First-principles data

one Mo atom adsorbed on the Cu(110) slab with an applied equibiaxial tensile strain of 3% was studied in transition-state theory on RPBE with r2SCAN+rVV10's prefactor (remark: not checked against measurements; the adatom is metastable, as it's lower once it enters or rearranges the surface; only a scale, as the barrier is under 3 kT), where its per-path rate constant for hopping in the lowest-barrier direction at 400 °C equals 1.2e+11 s⁻¹. Within transition-state theory on r2SCAN+rVV10, Mo/Re(2 ML)/Ru(0001) (single adatom, pseudomorphic film) (remark: not checked against measurements; the added element's arrangement is assumed) is found to have a per-path rate constant for hopping in the lowest-barrier direction at 25 °C of 2.5e+06 s⁻¹, a per-path rate constant for hopping in the lowest-barrier direction at 100 °C of 4e+07 s⁻¹, a per-path rate constant for hopping in the lowest-barrier direction at 250 °C of 9.5e+08 s⁻¹ and a per-path rate constant for hopping in the lowest-barrier direction at 400 °C of 5.5e+09 s⁻¹. a single Ru atom adsorbed on Mo(110) at a biaxial strain of −1.5% was studied in transition-state theory on r2SCAN+rVV10 (remark: not checked against measurements), where its per-path rate constant for hopping in the lowest-barrier direction at 25 °C equals 0.67 s⁻¹, its per-path rate constant for hopping in the lowest-barrier direction at 100 °C equals 220 s⁻¹, its per-path rate constant for hopping in the lowest-barrier direction at 250 °C equals 160000 s⁻¹ and its per-path rate constant for hopping in the lowest-barrier direction at 400 °C equals 6.1e+06 s⁻¹.